Task: estimate the r²SCAN+rVV10 result for a surface W atom (bonded to 10 W, and to W and Cl of the adsorbate; level with the adsorbate-free surface's top heavy atom; one of 2 alike) beside reacted WCl5 (split into Cl3W (on W) and 2 × Cl (on W)) on bare W(110) (coverage 0.88 per nm²) (remark: other products may be lower).
Answer: d_min(W–W) 2.65 Å, longest W–W bond length 3.22 Å, W–W bond length to the adsorbate 2.60 Å and r(W_surf–Cl_ads) 2.62 Å